formula & symmetry & case & functional & remark & result \\
\hline
ruthenium monosilicide & #221 & K-on-Ru substitution & optB86b-vdW on r²SCAN geometries & not checked against measurements; may not be converged with the cell's size & defect formation energy of dissolved K, chemical potentials fixed by bulk K and bulk Ru 7.05 eV \\
non-crystalline In-Ga oxide of metal composition In:Ga = 1:2 & - & O atom (neighbours Ga at 1.84 Å (which has 4 O), Ga at 1.90 Å (4 O), Ga at 1.93 Å (4 O); 3.87 Å from the defect) at an O vacancy (charge +2; the missing O was bonded to 2 In and 1 Ga; nearest metals Ga at 2.2 Å, In at 2.5 Å, Ga at 2.5 Å, In at 2.9 Å and In at 3.5 Å), smeared by 1 eV, energy axis anchored to the peak position measured for ZnO & LAK with a full core hole on r²SCAN geometries & not checked against measurements; a learned potential made the glass & O K-edge absorption cross section at the 1st of 2 peaks 1.43 Mb; O K-edge XAS intensity at the top of peak 2 of 2 (as a cross section) 0.87 Mb \\
wurtzite gallium mononitride & - & Li-on-Ga substitution adjacent to a Zn-on-Ga substitution, charge -1, spin 1, about Cs symmetry, nucleus: Zn with 4 N at 2.00 to 2.03 Å, part of the defect, 3.29 Å from the atom with the most spin & HSE06 hybrid DFT & - & ⁶⁷Zn electric quadrupole coupling e²qQ/h 12.2 MHz; η$_Q$ 0.80; N↑ − N↓ in the atom's Voronoi cell 0.018 electrons; PAW-sphere s spin population of the atom -0.006 electrons; integrated d spin density inside the atomic PAW sphere 0.026 electrons \\
zb-AlN:Be,Sn with Be on 12.5% and Sn on 12.5% of cation sites & - & fully relaxed, single Al$_{36}$Be$_6$Sn$_6$N$_{48}$ SQS & GGA-PBEsol & not checked against measurements & energy relative to the wurtzite-type (B4) structure 3.3 meV per formula unit \\